RPBE//rev-vdW-DF2 predicts that the reaction SiN* → N* + Si* on Si-terminated TaSi2(10-12) has an activation barrier relative to the adsorbed reactant of 0.99 eV. r2SCAN+rVV10//rev-vdW-DF2 gives the reaction Mo((CH3)3CN)2(N(CH3)2)2(NH)* → Mo((CH3)3CN)2(N(CH3)2)2* + NH* on Mo/N-terminated β-Mo2N(001) (remark: the same calculation in rev-vdW-DF2 missed its lab check) an activation barrier relative to the adsorbed reactant of 0.73 eV. optB88-vdW//rev-vdW-DF2 predicts that the splitting of adsorbed SiHCl into adsorbed SiH and one chlorine adatom on the silicon-terminated (10-11) plane of hexagonal MoSi2 (remark: the same calculation in rev-vdW-DF2 missed its lab check; the saddle has no imaginary mode on a rigid slab; the surface itself rearranges) has an activation barrier relative to the adsorbed reactant of 0.14 eV. optB88-vdW//rev-vdW-DF2 gives the reaction Al(N(CH3)2)(C2H5)2* → Al(N(CH3)2)(C2H5)* + C2H5* on Al/Sc-terminated Al3Sc(111) (remark: the same calculation in rev-vdW-DF2 missed its lab check) an activation barrier relative to the adsorbed reactant of 0.54 eV and an ETS relative to the gas-phase reactant of -1.40 eV. optB88-vdW//rev-vdW-DF2 gives the splitting of SiI2OCH(CH3)2* into CH3CH(CH3)O* and SiI2* on the C54-TiSi2(111) surface with silicon as the outermost layer (remark: the same calculation in rev-vdW-DF2 missed its lab check) an activation barrier relative to the adsorbed reactant of 0.55 eV. r2SCAN+rVV10//rev-vdW-DF2 gives breakdown of Mo(OH)Cl3 already adsorbed on molybdenum (110) into MoCl3* and OH* (remark: the same calculation in rev-vdW-DF2 missed its lab check; the path may rise further; only an estimate, as no saddle converged; further bonds break past the saddle; the top lies below the separated reactants or products) an activation barrier relative to the adsorbed reactant of 0.32 eV. r2SCAN+rVV10//rev-vdW-DF2 predicts that *Al(CH3O)Cl → *AlCl + *CH3O on the Al-terminated (110) facet of Al3Ta (remark: the same calculation in rev-vdW-DF2 missed its lab check; the saddle has no imaginary mode on a rigid slab; the top lies below the separated reactants or products) has an activation barrier relative to the adsorbed reactant of 0.83 eV. optB88-vdW//rev-vdW-DF2 predicts that the dissociation of adsorbed AlClI3 into adsorbed AlClI2 and I on the Al/Ni-terminated NiAl(110) surface (remark: the same calculation in rev-vdW-DF2 missed its lab check; an adsorbate has partly split; the saddle has no imaginary mode on a rigid slab; the top lies below the separated reactants or products) has an activation barrier relative to the adsorbed reactant of -0.01 eV. RPBE//rev-vdW-DF2 gives breakdown of CH2CCO already adsorbed on rhodium (111) into CH2C* and CO* an activation barrier relative to the adsorbed reactant of 0.21 eV and an ETS relative to the gas-phase reactant of -1.86 eV. optB88-vdW//rev-vdW-DF2 predicts that the reaction CH3C(C)C(CH)O* → CH3C(C)CO* + CH* on Ru(0001) (remark: the same calculation in rev-vdW-DF2 missed its lab check) has an activation barrier relative to the adsorbed reactant of 0.43 eV. optB88-vdW//rev-vdW-DF2 predicts that HCHO* dissociation to HCO* + H* at the (111) surface of nickel (remark: the same calculation in rev-vdW-DF2 missed its lab check) has an activation barrier relative to the adsorbed reactant of 0.41 eV and an ETS relative to the gas-phase reactant of -0.61 eV. RPBE//rev-vdW-DF2 gives the reaction Ti(N(CH3)2)2CpN* → Ti(N(CH3)2)2(Cp)* + N* on N/Ti-terminated TiN(100) (remark: a much lower path may exist; DFT didn't follow the whole path) an activation barrier relative to the adsorbed reactant of 2.37 eV.